compound	symmetry	system	theory	remark	result
post-reactive complex in the gas-phase abstraction reaction of NbF5 with GeH3 to give NbF4 and GeH3F	-	in the doublet electronic state	ωB97X-D3(BJ)	-	entropy minus the summed entropies of the isolated reactants, all at 1 bar and 298 K -128.2 J/(mol K); Hirshfeld group charge Q of the atoms originating from the first reactant -0.35 e; sum of atomic spin populations over the first reactant 0.99
Mg-substituted m-phase Hf0.25Zr0.75O2 (P21/c) with a Mg cation fraction of 6.25% and a compensating O-vacancy fraction of 3.12%	-	fully relaxed, single Zr23Hf7Mg2O62 SQS	r2SCAN+rVV10	not checked against measurements	direction-averaged optical permittivity 4.66
Pd(111) (clean surface)	-	surface Pd atom (bonded to 9 Pd, and to Si of the adsorbate; 0.1 Å above the adsorbate-free surface's top heavy atom; one of 3 alike) beside reacted SiCl4 (split into Cl3Si (on Pd) and Cl (on Pd)), surface coverage 0.95 nm⁻²	r2SCAN on r2SCAN+rVV10 geometries	other products may be lower	ground-state partial charge on Pd from Bader analysis -0.13 e; Bader charge of Pd with the core hole (hole charge included) 0.10 e; initial-state ΔBE(Pd 3d5/2) range across like atoms (max − min) 0.11 eV
the gas-phase dissociative electron attachment e⁻ + Hf(iPr)(NMe2)3 → Hf(NMe2)3 + iPr⁻	-	-	B2GP-PLYP-D3(BJ)//ωB97X-D3(BJ)	not checked against measurements	0 K thermochemical limit for the reaction 3.43 eV
amorphous HfO2 on an amorphous InGa3Zn2O8 substrate	-	model's only O atom bonded to two Ga and two Hf in the amorphous HfO2 in a stack	PBEsol on HSE06 geometries	atoms' shifts narrowly missed their lab check; one small model of the interface	initial-state ΔEB(O 1s) relative to the mean EB inside amorphous HfO2 0.48 eV
gas-phase dissociation Se(NH2)(NEt2) → Se(NEt2) + NH2	-	-	ωB97M-V//ωB97X-D3(BJ)	not checked against measurements	BDE at 0 K 2.19 eV
Si(100)-(2×1) slab with one NH2 at the same end of every dimer in a row and one H at the opposite end	-	N atom (in N2, which has no bond to the surface; bonded to N; one of 2 alike) of reacted N2O (split into N2 (with no bond to the surface) and O (on Si)), surface coverage 0.85 nm⁻²	PBEsol ΔSCF on r2SCAN+rVV10 geometries	other products may be lower; less sure, as electrons probably drifted into a level that the hole pulls down; a charge-transfer final state, so the main line may lie higher	N 1s binding energy (referenced to the vacuum level of the adsorbate-free surface, calibrated to one measured line) 405.37 eV
HfO2 (polar orthorhombic, No. 29) doped with Sr and Ta on 3.12% and 6.25% of the cation sites respectively	-	fully relaxed, single Hf29Ta2SrO64 SQS	PBEsol	-	average clamped static dielectric constant 23.2; static dielectric constant along the long a axis at fixed strain 20.8; ε22^S (static) 25.9; static dielectric constant along the polar c axis at fixed strain 22.8
alpha-quartz silicon dioxide	P3221	complex formed by a Ga atom occupying a Si lattice site and a Zr atom occupying a Si lattice site, net spin moment: 2 μB for charge +1, 1 μB for charge 0, metastable defect configuration for charge +1	DD-r2SCAN	the same atoms are lower as another defect; such barriers missed their lab check, and real ones can be far lower	hole capture barrier from Marcus theory (initial charge state 0) 0.01 eV
amorphous oxide with a metal composition of In:Ga:Zn = 3:1:1	-	In atom (bonded to 6 O; 3.67 Å from the defect) at an O vacancy with one H 2.7 Å away (charge -1; as H on metal; the missing O was bonded to 4 In; the metals nearest to the vacant site are In at 1.9 Å, In at 2.3 Å, In at 2.6 Å, In at 2.7 Å and In at 2.8 Å)	r2SCAN	not checked against measurements; a learned potential made the glass; it may ionize in a larger cell; metals trap two of the electrons, and in HSE06 such forms are almost never as stable as charge +1; without the cell's charged background, about 0.2 eV higher per unit of positive charge; with the core hole its sign may differ	initial-state In 1s binding energy relative to the average for indium in the defect-free film 0.02 eV; defect-induced initial-state shift in the In 1s binding energy of the same atom 0.19 eV
reaction Ni(iPr-dad)2* → Ni(iPr-dad)* + iPr-dad* on Al/Ni-terminated NiAl(110) precovered with 1.8 CH3CH(CH2)CH3 per nm²	-	1.64 nm² cell, iPr-dad: 1,4-diisopropyl-1,4-diazabutadiene	harmonic transition-state theory on rev-vdW-DF2	this method missed its lab check on clean surfaces' barriers; DFT didn't follow the whole path; may be too fast, as any rise to the separated fragments isn't counted	log10 of the forward rate constant in s⁻¹ at 200 °C 1.4; log10 of the forward rate constant in s⁻¹ at 300 °C 3.0; log10 of the forward rate constant in s⁻¹ at 400 °C 4.2
amorphous oxide with a metal composition of In:Ga:Zn = 3:2:1	-	O atom (bonded to 2 In and 1 Ga; 2.69 Å from the defect) at an O vacancy holding one H (charge +1; as H on metal; the missing O was bonded to 3 In; nearest metals In at 2.0 Å, In at 2.5 Å, In at 3.2 Å, In at 3.3 Å and Ga at 3.5 Å)	r2SCAN	not checked against measurements; a learned potential made the glass; without the cell's charged background, about 0.2 eV higher per unit of positive charge; with the core hole its sign may differ	initial-state O 1s binding energy relative to the average for oxygen in the defect-free film 0.32 eV; defect-induced initial-state shift in the O 1s binding energy of the same atom 0.34 eV
anatase TiO2 (101) (bulk I41/amd, free-standing slab, 6 cation layers)	-	p(2×1), clean surfaces, 1 Si on Ti sites per 39 Å², dopants in the top cation layer	one-shot HSE06 on r2SCAN+rVV10 orbitals and geometries	the same calculation in r2SCAN+rVV10 missed its lab check	silicon segregation energy ΔE_seg (zero at the film center, negative = more stable) 0.032 eV per Si
tungstenite (tungsten disulphide)	P63/mmc	complex formed by a Mo atom occupying a W lattice site and a H interstitial defect, 2H, expt. lattice constants, q = 0, Cs defect symmetry	HSE06	-	d(H–S) at the defect 1.389 Å
indium at the Σ7 (0001) twist grain boundary in hexagonal close-packed ruthenium	-	solute swapped for a Ru atom 3.2 Å from the plane of the boundary, one per 1.33 nm² of boundary area	r2SCAN	this method missed its lab check	impurity segregation energy with respect to the substitutional position in bulk Ru (negative = attractive) 0.14 eV
amorphous oxide of Ga and Zn in the atomic ratio 1:1	-	O atom (bonded to 2 Ga and 1 Zn; 3.47 Å from the defect) at interstitial H (charge -1; as H on metal; nearest metals Ga at 1.5 Å, Zn at 2.1 Å, Ga at 2.7 Å, Zn at 2.9 Å and Ga at 3.1 Å)	r2SCAN	such values missed their lab check; a learned potential made the glass; usually not the lowest form at this charge	¹⁷O quadrupole coupling constant (C_Q) 5.99 MHz; EFG asymmetry parameter η 0.20